First-principles data

When AlSiSb in P3m1 is calculated with PBEsol, the V/N is 26.1 Å^3/atom.
When bismuth sulfochloride in Pnma (at the lattice parameters of BiSBr) is calculated with rev-vdW-DF2, the hole eff. mass (directional harmonic avg.) is 0.922 m₀.
When RuFe2Al3 in P4/mmm is calculated with r2SCAN (remark: doubtful: it relaxed to a cell whose proportions differ from the given one's by over 8%), the near-Fermi-level density of states (DOS, window half-width ≈ 0.2 eV) is 0.637 states/eV per atom, the degree of spin polarisation around EF is -56.17 % and the maximum spin magnetic moment on a single atom is 2.141 μ_B.
When ScVIr6 in P4/mmm (under +0.75% shear between [100] and [001]) is calculated with r2SCAN, the mean nearest-neighbour (NN) spacing is 2.677 Å, the shortest Sc–X distance (X in the first shell) is 2.747 Å and the largest Sc–ligand distance in the first coordination shell is 2.797 Å.
When Mg2VO3 in Immm (-2% uniaxial strain along [010]) is calculated with r2SCAN, the net magnetic moment μ is 0.00 μB per atom.
When VMnCoPt in Pmmm is calculated with r2SCAN (remark: doubtful), the bulk modulus is 162 GPa.
We ran optPBE-vdW on FrRb2TaTe4 in P-42c (P222-ordered, unlike-pair fraction 33%) and found that its me* is 0.79 m₀.
When Pb7STe6 in R-3m is calculated with PBEsol, the formation energy from the elements is -0.39 eV per atom.
When Ti2MnRh2CoAl2 in P-4m2 is calculated with r2SCAN, the near-Fermi-level density of states (DOS, window half-width ≈ 0.2 eV) is 0.210 states/eV per atom.
When ordered InP0.5Sb0.5 in P3m1 is calculated with r2SCAN+SOC, the V/N is 30.3 Å^3/atom.
We ran rev-vdW-DF2 on GeFBr in C2/m and found that its computed smallest valence-to-conduction band gap at the same k-point is 2.767 eV.
We ran MACE-MPA-0 (machine-learned potential) on Sn4PbMgSe6 in C2/m and found that its lowest optical phonon frequency at Γ (imaginary shown as negative) is 35.53 1/cm.